DFT results

Task: estimate the rev-vdW-DF2 result for the reaction Mo(CH2CHCH2)Cp(CO)2* + H* → Mo(CH2CHCH2)(CO)2* + CpH* on Mo(110) precovered with 11.4 H per nm² (surface cell area 1.75 nm²) (remark: this method missed its lab check on clean surfaces' barriers; the barrier may be too high, as the path starts above the reactants' lowest state; only an estimate, as no saddle converged; the clean surface's cell may differ in width; the clean surface's value is doubtful; it binds differently on the clean surface).
Answer: coverage-induced shift of the transition-state energy from its clean-surface value, both relative to the gas phase 1.92 eV

Task: estimate the HISS result for a Si dangling bond (backed by three Si, a centre of the Pb family) with added H near the interface of SiO2 on Si(001) (model 2) (1.3 Å into the Si from interface 2) (remark: one site in one model; a lower structure may be missing; the same calculation in HSE06 missed its lab check).
Answer: energy released on binding a free H atom, with the defect in charge state 0 both before and after 3.45 eV, E_bind (isolated H atom reference, E_F = E_VBM(Si), > 0 if bound) 3.45 eV, hydrogen binding energy referenced to the free atom for a Fermi level in the middle of the silicon band gap (positive when bound) 3.45 eV and energy required to remove H as a free atom with E_F at the bottom of the Si conduction band 3.12 eV